Calculated properties

Neutral Mg on the Ga site (Mg_Ga) in MgGa3 (P63/mmc, no. 194) (Mg-rich environment, 24 atoms per supercell) was studied in BLYP (remark: doubtful: it includes the strain energy of another functional's geometry), where its formation enthalpy equals -0.3 eV.

A neutral W vacancy defect (Vac_W) in NbWAlC (P-6m2, no. 187) (32-site supercell, all Δμ = 0 relative to the elemental phases) was studied in LDA (remark: doubtful: it includes the strain energy of another functional's geometry), where its formation enthalpy equals 1.7 eV.

Neutral O in an interstitial position (O_i) in InAl2P2As (P3m1, no. 156) (24-site supercell, all Δμ = 0 relative to the elemental phases) was studied in r²SCAN (remark: doubtful: it includes the strain energy of another functional's geometry), where its formation enthalpy equals -2.3 eV.

Within PET-OMat-S (machine-learned potential), a neutral Si vacancy defect (Vac_Si) (site 1 of 2) in HfGe2Si3N8 (C2, no. 5) (28-site supercell, all Δμ = 0 relative to the elemental phases) is found to have a formation enthalpy of 6.0 eV.

Within r2SCAN+D3(BJ), the neutral Se self-interstitial (Se_i) in ordered GaTe0.5Se0.5 (P-6m2, no. 187) (32-site supercell, all Δμ = 0 relative to the elemental phases) (remark: doubtful) is found to have a formation enthalpy of 0.9 eV.

Within PBE, a neutral Sb interstitial in Pd2BiSb (P-6m2) (32-atom cell, from the pure elements) is found to have a formation enthalpy of 1.6 eV.

Within SevenNet-l3i5+D3(BJ) (machine-learned potential), a neutral Cl vacancy defect (Vac_Cl) in sodium chloride (NaCl) (Cl-rich environment, 32 atoms per supercell) is found to have a formation enthalpy of 2.9 eV.

Within PBEsol, neutral P on the As site (P_As) (next to 4 In) in In4GaP3As2 (Cm, no. 8) (30-site supercell, all Δμ = 0 relative to the elemental phases) is found to have a formation enthalpy of -0.1 eV.

Within SevenNet-l3i5+D3(BJ) (machine-learned potential), a neutral In vacancy (site 2 of 3) in In3GaAlN5 (R3m) (30-atom cell, from the pure elements) is found to have a formation enthalpy of 6.3 eV.

A neutral H interstitial in Ti (Fm-3m) (36-atom cell, from the pure elements) was studied in r²SCAN, where its formation enthalpy equals -0.8 eV.

Within PBE+rVV10L, a neutral Zr vacancy defect (Vac_Zr) in TiP-type zirconium monoarsenide (As-rich environment, 32 atoms per supercell) (remark: doubtful: it includes the strain energy of another functional's geometry) is found to have a formation enthalpy of 0.7 eV.

A neutral Ta vacancy defect (Vac_Ta) in TaMoS2Se2 (P-6m2, no. 187) (24-site supercell, all Δμ = 0 relative to the elemental phases) was studied in PBE+D3(BJ), where its formation enthalpy equals 5.7 eV.

A neutral Zn vacancy (site 1 of 2) in MgZn4O5 (R-3m) (40-atom cell, from the pure elements) was studied in r²SCAN (remark: doubtful: it includes the strain energy of another functional's geometry), where its formation enthalpy equals 5.2 eV.

Within TPSS, a neutral Si vacancy (site 2 of 5) in GeSi4 (Cm) (30-atom cell, Si-rich) (remark: doubtful: it includes the strain energy of another functional's geometry) is found to have a formation enthalpy of 3.5 eV.

Within PBE, a neutral N vacancy defect (Vac_N) (next to 1 Si) in zinc silicon nitride (ZnSiN2) (R3m, no. 160) (28-site supercell, all Δμ = 0 relative to the elemental phases) (remark: doubtful: it includes the strain energy of another functional's geometry) is found to have a formation enthalpy of 1.7 eV.

A neutral Sn vacancy in Cs2SnBrI5 (I4mm) (36-atom cell, from the pure elements) was studied in PET-OMat-S (machine-learned potential), where its formation enthalpy equals 3.0 eV.